Calculated properties

thermal atomic layer deposition of PtSi from sequential PtCl2(CO)2 and SiH3N(CH3)2 pulses on the silicon-terminated PtSi(011) surface (lattice parameters b < a < c), doses: 10 Pa for 2 s then 100 Pa for 10 s, with 5 s purges
functional: a mean-field microkinetic model on r²SCAN+rVV10//rev-vdW-DF2 (worse than guessing on published processes)
remark: this model missed its lab check; growth from the precursor alone may be false; the model has no sink for the precursor's carbon, so any that stays limits growth; some by-products' volatility is assumed; saturation is unsure, as dense layers rebuild the surface; no growth of PtSi, with solid SiC favoured; that may be false, as this functional puts deposition too far uphill; not yet steady
net Pt GPC at 200 °C: 0.00 atoms/nm²
net Si GPC at 200 °C: 0.00 atoms/nm²